Calculated properties

Task: estimate the r2SCAN with the coupling to phonons result for Sr2Rh3Pd (space group #166).
Answer: linear specific heat coefficient at the r2SCAN level 18.79 mJ/(mol K²)

Task: estimate the r2SCAN with the coupling to phonons result for Zr6RuPbSe (space group P-6).
Answer: linear specific heat coefficient at the r2SCAN level 26.64 mJ/(mol K²)

Task: estimate the r2SCAN with the coupling to phonons result for RaNbO3 (space group Pm-3m).
Answer: linear specific heat coefficient at the r2SCAN level 3.68 mJ/(mol K²)

Q: What does r2SCAN with the coupling to phonons give for LiZnAl2 (space group #123)?
A: The linear specific heat coefficient at the r2SCAN level is 3.63 mJ/(mol K²).